Simulation summary

At the r²SCAN+rVV10 level, PbCaCl4 (space group C2/m) shows a volume per atom of 29.1 Å³ per atom. At the WC level, GaWCl6 (space group F-43m) shows a volume per atom of 26.3 Å³ per atom.